Simulation summary

Formula, Symmetry, Method, Result, experimental value
LaNi2Sb2, "P4/nmm, tetragonal", r2SCAN+rVV10, net spin moment 0.00 μB/atom, -
Cl3F2KTh, "Pnma, orthorhombic", r2SCAN+rVV10, ρ_calc 4.59 g cm⁻³; cohesion energy 5.00 eV/atom, -
half-Heusler yttrium platinum antimonide, -, the RPA on formation and cohesion (on PBEsol's orbitals), RPA formation energy -1.30 eV/atom, -
Rb2AgRhCl6, Fm-3m, HSEsol, mean atomic volume 24.6 A^3/atom, -
Al3LiSb2Te2, "F-43m, cubic", HSE, theoretical smallest direct gap 1.32 eV, -
angelellite (As2Fe4O11), -, r2SCAN+U, ρ_calc 4.74 g cm⁻³; energy above the convex hull of competing phases 37 meV/atom, density = 4.87 g/cm³ (angelellite)
La7Pt3, "P6_3mc, hexagonal", GGA-PBE, net spin moment 0.00 μB/atom, -
TlTeF5, P1, an optimally tuned hybrid with spin-orbit coupling, theoretical VBM–CBM gap 8.18 eV, -
magnesium bromate, "P2_1, monoclinic", r²SCAN, ρ_calc 3.56 g cm⁻³; energy above the convex hull of competing phases 132 meV/atom; cohesion energy 2.92 eV/atom, -
C6MgN6Na4S6, "P-31c, trigonal", r²SCAN, ΔHf -0.41 eV/atom, -
CaLaNaSb2, "P3m1, trigonal", r²SCAN, ΔHf -1.13 eV/atom, -
Na2LiBe2F7, P-421m, DD-r2SCANH, "smallest vertical gap relative to the band gap Eg, both from DD-r2SCANH 0.27 eV", -